DFT results

Compound & Space group & System & Functional & Remark & Result \\
\hline
SrTh2N2F4 & P-3m1 & - & DFT-r2SCAN & - & energy of formation -3.50 eV per atom \\
Nb2CS & P-6m2 & - & DFT-r2SCAN & - & energy of formation -0.80 eV per atom \\
aluminum monosulfide (AlS) & R3m & - & r²SCAN+rVV10 & - & hole mass in the heaviest direction 5.27 mₑ; holes' distance to the next band at their edge 1.76 eV; electrons' least distance to the next band, among the states near their edge 1.56 eV; holes' least distance to the next band, among the states near their edge 1.68 eV \\
PtZnSi & Pnma & - & DFT-r2SCAN & - & energy of formation -0.49 eV per atom \\
gold monosulfide (AuS) & C2/m & - & r²SCAN+rVV10 & - & net moment 0.00 μB per atom \\
dolomite-type MgSn(BO3)2 & - & - & r²SCAN, of the electrons alone, at long wavelengths & - & refractive index 1.781; birefringence 0.123 \\
CsAgHg3O4 & P2/c & temperature: 300 & Boltzmann equation in PET-MAD, on a structure that the potential relaxed and DFT didn't & - & share of the lattice thermal conductivity that is tunnelling between modes at 300 K by the Boltzmann equation in a learned potential 34 %; share of the heat-carrying phonons' scattering that is by four-phonon collisions at 300 K by the Boltzmann equation in a learned potential 22 %; free path beyond which half of the heat is carried at 300 K by the Boltzmann equation in a learned potential 2.5 nm \\
Li4Ca3Si2N6 & C2/m & - & DFT-r2SCAN & - & mean electron mass 0.72 electron masses \\
HgGaBSe4 & Pc & gap: G0W0, wavelength: 589, thickness: 500 & G0W0@r²SCAN & - & theoretical band gap by G0W0 to which the spectrum is moved 2.39 eV \\
Ta2CSb2 & P-3m1 & - & r²SCAN+rVV10 & - & net moment 0.00 μB per atom \\
Sn3Se2Br2 & C2/m & - & r²SCAN+rVV10 & - & net moment 0.00 μB per atom \\
Tl2Pd3AuSe6 & P-3m1 & - & phonons alone in r²SCAN, at 300 K & - & mean free path of electrons at 300 K in r2SCAN 1.0 nm \\
zinc metagermanate ilmenite & - & gap: HSE06, wavelength: 589, thickness: 500 & r²SCAN with independent particles and HSE06's gap, where absorption reaches 1 per μm & by direct transitions alone, 0.36 eV above the indirect gap & photon energy at which absorption reaches 1 per μm 4.79 eV \\
BaGaSnH & P3m1 & - & G0W0@r²SCAN (with r²SCAN's spin-orbit coupling added) & - & theoretical least direct gap by G0W0 with spin-orbit coupling 0.66 eV; theoretical excess of the least direct gap over the band gap by G0W0 with spin-orbit coupling 0.00 eV \\
Sr3Lu(PO4)3 & R3c & - & DFT-r2SCAN & without LO-TO splitting & top optical phonon 1123 cm⁻¹ \\
InAlSb2 & R3m & - & r²SCAN+rVV10 with independent particles and r²SCAN+rVV10's gap & - & electronic permittivity by independent particles 12.27; spread of the onset of absorption between polarisations 0.18 eV \\